{"formula": "Ru", "sg": "P63/mmc", "case": "Mo on Ru's site, 96-site supercell", "xc": "r2SCAN meta-GGA", "middle principal value of the elastic dipole tensor [eV]": 3.9, "highest principal value of the elastic dipole tensor [eV]": 4.8}